Computed values

intermetallic Sc<sub>6</sub>RuSn<sub>2</sub> (space group P-62m) was studied in r2SCAN, where its Sc 3d PDOS at E<sub>F</sub> (states/eV/Sc atom) equals 0.51, its Ru 4d PDOS at E<sub>F</sub> (states/eV/Ru atom) equals 0.15, its Sn 5s PDOS at E<sub>F</sub> (states/eV/Sn atom) equals 0.009 and its Sn 5p PDOS at E<sub>F</sub> (states/eV/Sn atom) equals 0.20.